Calculated properties

HSE06 predicts that an O vacancy in a stack of amorphous HfO₂ sandwiched between Ti₃AlC(001) electrodes (in the a-HfO₂ dielectric, 3.6 Å from the terminating plane of the electrode at interface 2, first shell of 3 Hf, density per area 7.2×10¹³ cm⁻²) (remark: one site in one model; includes a false magnetism of the electrode; only its sign was checked against measurements) has a shift of the electron barrier (positive if the effective work function rises) of -0.14 eV. TASK on r2SCAN geometries predicts that Sn-doped Si (Fd-3m, 7.7×10²⁰ cm⁻³, 1.56 at.% substitutional Sn) (periodically repeated neutral dopants, lattice constants fixed at the undoped r2SCAN values, no SOC) (remark: not checked against measurements) has a shift of the valence band edge on doping (aligned at the host's cores) of 0.040 eV, a spectral weight kept by the valence band edge of 98 %, a share of the valence band edge on Sn of 4.5 %, a shift of the conduction band edge on doping (aligned at the host's cores) of -0.002 eV, a spectral weight kept by the conduction band edge of 98 % and a share of the conduction band edge on Sn of 2.1 %.